First-principles data

Calculations on CrVO4 (I41md) with HSE06 yield a computed E_g^dir of 1.88 eV and a calculated density of 4.76 g/cm3.

With r2SCAN+U+rVV10, we obtain for NaTiCl3 (Pnma) a ΔH_f of -1.94 eV/atom.

Calculations on Mg(SO3F)2·4H2O (C2/m) with r2SCAN+rVV10 yield a ΔH_f of -1.51 eV/atom.

With r2SCAN+U, we obtain for CaMnTc2O6 (R3) a calculated density of 5.62 g/cm3 and a formation energy ΔE_cp relative to the most competing phases of 32 meV/atom.

Calculations on Ru3O5F (Cmmm) with PBE yield a B_0 of 228 GPa.

Calculations on Bi2SiO5 (Cmc21) with r2SCAN yield a calculated density of 7.82 g/cm3, a formation energy ΔE_cp relative to the most competing phases of 11 meV/atom and a cohesive energy per atom of 4.91 eV/atom.

With HSE06, we obtain for Cs2Mn2CrSe4 (Ibam) a computed band gap of 2.02 eV.

With r2SCAN+rVV10, we obtain for ordered Mg0.5Cd0.5S (Cmmm) a computed E_g^dir of 2.71 eV.

With r2SCAN+rVV10 fit to orders, we obtain for LiCo2InS4 (P-3m1) (transition: Néel) a paramagnetic Curie temperature θ_p by total-energy mapping of magnetic orders of -807 K.

With r2SCAN, we obtain for CaNi5As3 (Cmcm) a computed band gap of 0.00 eV.

Calculations on MnVS2 (R3m) with r2SCAN+rVV10 yield a magnetization M of 0.00 μB/atom.

Calculations on NbReO4Cl4 (C2) with r2SCAN+rVV10 yield a calculated density of 3.84 g/cm3, a formation energy ΔE_cp relative to the most competing phases of 25 meV/atom and a cohesive energy per atom of 4.84 eV/atom.